When Ba(C2H2O4)(C2O4)·2H2O in C2/c is calculated with r2SCAN+rVV10 shifted to the HSE06 gap, the photon energy at which the direct absorption coefficient reaches 1 μm⁻¹ is 5.20 eV, the computed absorption threshold measured from the band-gap energy is 0.12 eV, the photon energy at which the direct absorption coefficient reaches 10 μm⁻¹ is 5.92 eV, the direct contribution to the absorption coefficient at 589 nm is 0.00 per μm and the limiting efficiency of a 0.5-micrometre-thick solar cell based on the direct absorption spectrum is 0.0 %.
We ran r2SCAN+rVV10 shifted to the HSE06 gap on C8H8DyNO9 in P-1 (remark: 4f levels left out) and found that its photon energy at which the direct absorption coefficient reaches 1 μm⁻¹ is 3.94 eV, its computed absorption threshold measured from the band-gap energy is 0.10 eV, its photon energy at which the direct absorption coefficient reaches 10 μm⁻¹ is 4.00 eV, its direct contribution to the absorption coefficient at 589 nm is 0.00 per μm and its limiting efficiency of a 0.5-micrometre-thick solar cell based on the direct absorption spectrum is 0.1 %.
We ran r2SCAN+U shifted to the HSE06 gap on Cd1 F9 Ni2 Rb3 in P-3m1 and found that its photon energy at which the direct absorption coefficient reaches 1 μm⁻¹ is 6.16 eV, its computed absorption threshold measured from the band-gap energy is 0.15 eV, its photon energy at which the direct absorption coefficient reaches 10 μm⁻¹ is 6.53 eV, its direct contribution to the absorption coefficient at 589 nm is 0.00 per μm and its limiting efficiency of a 0.5-micrometre-thick solar cell based on the direct absorption spectrum is 0.0 %.
When MnGa2Se2S2 in C2 is calculated with r2SCAN shifted to the HSE06 gap, the photon energy at which the direct absorption coefficient reaches 1 μm⁻¹ is 3.18 eV, the computed absorption threshold measured from the band-gap energy is 0.06 eV, the photon energy at which the direct absorption coefficient reaches 10 μm⁻¹ is 3.57 eV, the direct contribution to the absorption coefficient at 589 nm is 0.00 per μm and the limiting efficiency of a 0.5-micrometre-thick solar cell based on the direct absorption spectrum is 2.9 %.
When Hf1 Np1 O6 Sr2 in C2/m is calculated with r2SCAN shifted to the HSE06 gap, the photon energy at which the direct absorption coefficient reaches 1 μm⁻¹ is 4.02 eV, the computed absorption threshold measured from the band-gap energy is 0.25 eV, the photon energy at which the direct absorption coefficient reaches 10 μm⁻¹ is 5.37 eV, the direct contribution to the absorption coefficient at 589 nm is 0.00 per μm and the limiting efficiency of a 0.5-micrometre-thick solar cell based on the direct absorption spectrum is 0.1 %.
When Ag1 F4 Fe1 in Pmna is calculated with r2SCAN+U shifted to the HSE06 gap, the photon energy at which the direct absorption coefficient reaches 1 μm⁻¹ is 3.39 eV, the computed absorption threshold measured from the band-gap energy is 0.18 eV, the photon energy at which the direct absorption coefficient reaches 10 μm⁻¹ is 3.53 eV, the direct contribution to the absorption coefficient at 589 nm is 0.00 per μm and the limiting efficiency of a 0.5-micrometre-thick solar cell based on the direct absorption spectrum is 1.5 %.
We ran r2SCAN+rVV10 shifted to the HSE06 gap on Cl6 Pu1 Rb2 in P6_3mc and found that its photon energy at which the direct absorption coefficient reaches 1 μm⁻¹ is 2.88 eV, its computed absorption threshold measured from the band-gap energy is 0.10 eV, its photon energy at which the direct absorption coefficient reaches 10 μm⁻¹ is 4.96 eV, its direct contribution to the absorption coefficient at 589 nm is 0.00 per μm and its limiting efficiency of a 0.5-micrometre-thick solar cell based on the direct absorption spectrum is 4.8 %.
We ran r2SCAN shifted to the HSE06 gap on B1 O4 V1 in I-4 and found that its photon energy at which the direct absorption coefficient reaches 1 μm⁻¹ is 4.50 eV, its computed absorption threshold measured from the band-gap energy is 0.00 eV, its photon energy at which the direct absorption coefficient reaches 10 μm⁻¹ is 4.63 eV, its direct contribution to the absorption coefficient at 589 nm is 0.00 per μm and its limiting efficiency of a 0.5-micrometre-thick solar cell based on the direct absorption spectrum is 0.0 %.
We ran r2SCAN shifted to the HSE06 gap on La3PuO4Cl4 in Pmm2 and found that its photon energy at which the direct absorption coefficient reaches 1 μm⁻¹ is 3.72 eV, its computed absorption threshold measured from the band-gap energy is 0.51 eV, its photon energy at which the direct absorption coefficient reaches 10 μm⁻¹ is 6.49 eV, its direct contribution to the absorption coefficient at 589 nm is 0.00 per μm and its limiting efficiency of a 0.5-micrometre-thick solar cell based on the direct absorption spectrum is 0.9 %.
We ran r2SCAN+rVV10 shifted to the HSE06 gap on C19H16N2O in P-1 and found that its photon energy at which the direct absorption coefficient reaches 1 μm⁻¹ is 3.63 eV, its computed absorption threshold measured from the band-gap energy is 0.03 eV, its photon energy at which the direct absorption coefficient reaches 10 μm⁻¹ is 3.64 eV, its direct contribution to the absorption coefficient at 589 nm is 0.00 per μm and its limiting efficiency of a 0.5-micrometre-thick solar cell based on the direct absorption spectrum is 0.8 %.
We ran r2SCAN shifted to the HSE06 gap on Ba1 H1 O2 Sc1 in P3_221 and found that its photon energy at which the direct absorption coefficient reaches 1 μm⁻¹ is 5.27 eV, its computed absorption threshold measured from the band-gap energy is 0.12 eV, its photon energy at which the direct absorption coefficient reaches 10 μm⁻¹ is 5.29 eV, its direct contribution to the absorption coefficient at 589 nm is 0.00 per μm and its limiting efficiency of a 0.5-micrometre-thick solar cell based on the direct absorption spectrum is 0.0 %.
We ran r2SCAN+rVV10 shifted to the HSE06 gap on C14H13AgF6N5P in P-1 and found that its photon energy at which the direct absorption coefficient reaches 1 μm⁻¹ is 3.29 eV, its computed absorption threshold measured from the band-gap energy is 0.17 eV, its photon energy at which the direct absorption coefficient reaches 10 μm⁻¹ is 3.67 eV, its direct contribution to the absorption coefficient at 589 nm is 0.00 per μm and its limiting efficiency of a 0.5-micrometre-thick solar cell based on the direct absorption spectrum is 2.4 %.